First-principles data

bimolecular surface reaction of Al(CH<sub>3</sub>)<sub>3</sub> and MoO<sub>2</sub>F<sub>2</sub> adsorbates to Al(CH<sub>3</sub>)<sub>3</sub>F and MoO<sub>2</sub>F adsorbates on the (110) face of molybdenum | optB88-vdW//rev-vdW-DF2 (remark: the same calculation in rev-vdW-DF2 missed its lab check; only an estimate, as no saddle converged; further bonds break past the saddle) | E<sub>TS</sub> − E<sub>IS</sub>, with the reactants adsorbed separately as the initial state: 0.44 eV
bare rutile SnO2(110), ordered monolayer of the thiol C8H18S (R-SH → RS* + H*, R = octyl, H* on a surface anion), 4.66 molecules per nm², 2 per cell | r2SCAN+rVV10 on rev-vdW-DF2 geometries (remark: this kind of calculation missed its lab check; sensitive to the slab's thickness; such changes were mostly too negative; the slab's gap closes, so charge may pass between its sides) | work function change upon coating (vacuum level shift, no band bending): -2.31 eV